Simulation summary

bare NiAl(110), ordered monolayer of the thiol C12H10S (R-SH → RS* + ½ H2, R = biphenyl-4-yl), 3.46 molecules per nm², 2 per cell
functional: rev-vdW-DF2
remark: this kind of calculation missed its lab check
monolayer thickness (from the uncoated surface's top atom to the molecules', not counting H): 8.1 Å

bare W(110), ordered monolayer of the phosphonic acid C7H9O3P (R-PO(OH)2 → RPO3H* + ½ H2, R = benzyl), 4.72 molecules per nm², 2 per cell
functional: rev-vdW-DF2
remark: this kind of calculation missed its lab check
monolayer thickness (from the uncoated surface's top atom to the molecules', not counting H): 8.0 Å

bare Rh(111), ordered monolayer of the phosphonic acid C10H6F17O3P (R-PO(OH)2 → RPO3* + H2, R = 1H,1H,2H,2H-perfluorodecyl), 2.3 molecules per nm², 1 per cell
functional: rev-vdW-DF2
remark: this kind of calculation missed its lab check
monolayer thickness (from the uncoated surface's top atom to the molecules', not counting H): 11.7 Å

bare WC(0001), ending in W, ordered monolayer of the amine C12H27N (R-NH2 → RNH2*, R = dodecyl), coverage 5.47 molecules nm⁻², 2 per surface cell
functional: rev-vdW-DF2
remark: this kind of calculation missed its lab check
monolayer thickness (from the uncoated surface's top atom to the molecules', not counting H): 16.2 Å

clean AlN(10$\bar{1}$0), ordered monolayer of the sulfonic acid C6H6O3S (R-SO3H → RSO3* + H*, R = phenyl, H* on a surface anion), coverage 3.24 molecules nm⁻², 1 per surface cell
functional: rev-vdW-DF2
remark: this kind of calculation missed its lab check
monolayer thickness (from the uncoated surface's top atom to the molecules', not counting H): 6.0 Å

rutile TiO$_2$, clean (110) surface, ordered monolayer of the phosphonic acid C11H26NO3P (R-PO(OH)2 → RPO3H* + H*, R = 11-aminoundecyl, H* on a surface anion), coverage 2.61 molecules nm⁻², 1 per surface cell
functional: rev-vdW-DF2
remark: this kind of calculation missed its lab check; sensitive to the slab's thickness
monolayer thickness (from the uncoated surface's top atom to the molecules', not counting H): 8.9 Å

clean GaN(10$\bar{1}$0), ordered monolayer of the alcohol C18H38O (R-OH → RO* + H*, R = octadecyl, H* on a surface anion), coverage 3.04 molecules nm⁻², 1 per surface cell
functional: rev-vdW-DF2
remark: this kind of calculation missed its lab check
monolayer thickness (from the uncoated surface's top atom to the molecules', not counting H): 13.5 Å

bare Al(111), ordered monolayer of the alcohol C18H38O (R-OH → RO* + ½ H2, R = octadecyl), 3.63 molecules per nm², 1 per cell
functional: rev-vdW-DF2
remark: this kind of calculation missed its lab check
monolayer thickness (from the uncoated surface's top atom to the molecules', not counting H): 17.1 Å

($\bar{1}$11) face of bare monoclinic ZrO$_2$, ordered monolayer of the thiol C7H8S (R-SH → RS* + H*, R = benzyl, H* on a surface anion), coverage 4.51 molecules nm⁻², 2 per surface cell
functional: rev-vdW-DF2
remark: this kind of calculation missed its lab check; protons moved, so the layer isn't quite the equation's product
monolayer thickness (from the uncoated surface's top atom to the molecules', not counting H): 6.4 Å

hydroxylated wurtzite ZnO(0001), with 5.6 bridging OH per nm², ordered monolayer of the aminosilane C12H29NSi (O-H* + R-SiMe2(NMe2) → O-SiMe2R* + HNMe2, R = octyl), coverage 2.22 molecules nm⁻², 2 per surface cell
functional: rev-vdW-DF2
remark: this kind of calculation missed its lab check; the polar slab has an unscreened field
monolayer thickness (from the uncoated surface's top atom to the molecules', not counting H): 7.4 Å

unmodified copper (100), ordered monolayer of the alkyne C8H6 (R-C≡CH → RCC* + ½ H2, R = phenyl), coverage 5.26 molecules nm⁻², 2 per surface cell
functional: rev-vdW-DF2
remark: this kind of calculation missed its lab check
monolayer thickness (from the uncoated surface's top atom to the molecules', not counting H): 6.0 Å

clean β-Ga$_2$O$_3$ (010) surface, ordered monolayer of the thiol C18H38S (R-SH → RS* + H*, R = octadecyl, H* on a surface anion), coverage 1.46 molecules nm⁻², 1 per surface cell
functional: rev-vdW-DF2
remark: this kind of calculation missed its lab check; includes a rearrangement of the surface
monolayer thickness (from the uncoated surface's top atom to the molecules', not counting H): 7.5 Å

unmodified iridium (111), ordered monolayer of the alkyne C20H38 (R-C≡CH → RCC* + ½ H2, R = octadecyl), coverage 5.24 molecules nm⁻², 1 per surface cell
functional: rev-vdW-DF2
remark: this kind of calculation missed its lab check
monolayer thickness (from the uncoated surface's top atom to the molecules', not counting H): 25.0 Å

clean MgO(100), ordered monolayer of the amine C18H39N (R-NH2 → RNH2*, R = octadecyl), coverage 3.25 molecules nm⁻², 2 per surface cell
functional: rev-vdW-DF2
remark: this kind of calculation missed its lab check
monolayer thickness (from the uncoated surface's top atom to the molecules', not counting H): 15.1 Å